DFT results

pilsenite (Bi₄Te₃) (space group No. 166)
functional: HSE06
calculated gap between filled and empty levels: 0.000 eV

Ga5As3Sb2 (space group I-4m2), (100) surface, 8.3 Å film
functional: r²SCAN+rVV10+SOC
remark: doubtful: it includes the strain energy of another functional's geometry
surface energy: 0.73 J/m²